Calculated properties

We ran optB88-vdW on La$_{2}$TeS [R$\bar{3}$m, #166] and found that its DOS near E$_{F}$ (about ±0.2 eV) is 0.418 states/eV per atom and its average band velocity magnitude at E$_{F}$ is 3.417 10⁵ m/s.
We ran PET-MAD-S 1.6 (machine-learned potential) on Cd$_{7}$S$_{4}$Se$_{3}$ [Imm2, #44] and found that its cell volume per atom is 26.8 A^3/atom.